At the r2SCAN level, the (100) surface of Al8Cr4Dy (I4/mmm, No. 139) (outermost layer Al, subsurface Al and 4 Cr and, on the other side, outermost layer DyAl4, subsurface Al) shows a mean surface energy of 1.50 J/m² and a mean tensile surface stress averaged over directions of 0.9 N/m.